Simulation summary

crystal & case & method & remark & Bader charge of Si (ground state) [e] & Bader charge of Si (with the core hole, counting its charge) [e] \\
\hline
Si(100)-(2×1), with one H on each dimer atom & surface Si atom (bonded to 2 Si, and to 2 F of the adsorbate; 1.1 Å above the adsorbate-free surface's top heavy atom) beside reacted SF4 (split into F2S (on Si) and 2 × F (on Si)), coverage 0.85 per nm² & r²SCAN on r²SCAN+rVV10 geometries & other products may be lower & 1.54 & 0.99 \\